Simulation summary

- Sn2PtS6 (R-3): PET-OMat-S+D3(BJ) (machine-learned potential) (remark: doubtful: it relaxed to a cell whose proportions differ from the given one's by over 8%; without LO-TO splitting) top optical phonon 332 cm⁻¹